Computed values

crystal, space group, system, method, remark, result
diamond cubic Si, -, "C–S complex (C_Si–S_Si), charge 0, C3v symmetry, atom: the defect's C, with 3 Si as neighbours", r2SCAN, -, "single-atom spring constant k_max along the stiffest direction with all other atoms clamped 23.1 eV/Å²; middle eigenvalue of the on-site force-constant matrix with all other atoms held fixed 22.4 eV/Å²; on-site IFC (softest axis, other atoms fixed) 5.02 eV/Å²"
2H-AlN, -, "Al-site Si (Si_Al), charge +1, C3v symmetry, atom: the defect's Si, with 4 N as neighbours", r2SCAN, -, "single-atom spring constant k_max along the stiffest direction with all other atoms clamped 31.6 eV/Å²; middle eigenvalue of the on-site force-constant matrix with all other atoms held fixed 31.6 eV/Å²; on-site IFC (softest axis, other atoms fixed) 29.8 eV/Å²"
beta-Si3N4, P63/m, "C on Si's site next to interstitial O, charge -2, C1 symmetry, atom: the defect's O, with 1 C as neighbours", r2SCAN, further local modes may be missing, "single-atom spring constant k_max along the stiffest direction with all other atoms clamped 72.7 eV/Å²; middle eigenvalue of the on-site force-constant matrix with all other atoms held fixed 15.1 eV/Å²; on-site IFC (softest axis, other atoms fixed) 4.76 eV/Å²"
4H-SiC, -, "O–O complex (O_C–O_i), 4H polytype, charge +2, Cs symmetry, atom: the defect's O nearest to C, with 1 C and 1 Si as neighbours", r2SCAN, -, "single-atom spring constant k_max along the stiffest direction with all other atoms clamped 58.9 eV/Å²; middle eigenvalue of the on-site force-constant matrix with all other atoms held fixed 17.1 eV/Å²; on-site IFC (softest axis, other atoms fixed) 4.83 eV/Å²"
monoclinic HfO2, P21/c, "C on O's site next to Si on Hf's site, charge +3, at a 3-fold site of O, C1 symmetry, atom: the defect's C, with 2 O, 1 Si and 1 Hf as neighbours", r2SCAN, -, "single-atom spring constant k_max along the stiffest direction with all other atoms clamped 49.2 eV/Å²; middle eigenvalue of the on-site force-constant matrix with all other atoms held fixed 35.7 eV/Å²; on-site IFC (softest axis, other atoms fixed) 15.1 eV/Å²"
diamond-cubic Ge, Fd-3m, "O on Ge's site, at the measured lattice, charge -2, Cs symmetry, atom: the defect's O, with 2 Ge as neighbours", r2SCAN, -, "single-atom spring constant k_max along the stiffest direction with all other atoms clamped 25.1 eV/Å²; middle eigenvalue of the on-site force-constant matrix with all other atoms held fixed 3.03 eV/Å²; on-site IFC (softest axis, other atoms fixed) 1.00 eV/Å²"
alpha-Al2O3, "R-3c, no. 167", "C–H complex (C_O–H_i), charge -1, C1 symmetry, atom: the defect's H, with 1 C and 1 Al as neighbours", r2SCAN, -, "single-atom spring constant k_max along the stiffest direction with all other atoms clamped 35.6 eV/Å²; middle eigenvalue of the on-site force-constant matrix with all other atoms held fixed 4.84 eV/Å²; on-site IFC (softest axis, other atoms fixed) 2.53 eV/Å²; harmonic zero-point energy difference (H minus D) 90 meV"
monoclinic ZrO2, -, "Cl–H complex (Cl_O–H_i), charge +2, at a 3-fold site of O, C1 symmetry, atom: the defect's H, with 1 O and 1 Zr as neighbours", r2SCAN, -, "single-atom spring constant k_max along the stiffest direction with all other atoms clamped 44.5 eV/Å²; middle eigenvalue of the on-site force-constant matrix with all other atoms held fixed 2.71 eV/Å²; on-site IFC (softest axis, other atoms fixed) 1.95 eV/Å²; harmonic zero-point energy difference (H minus D) 89 meV"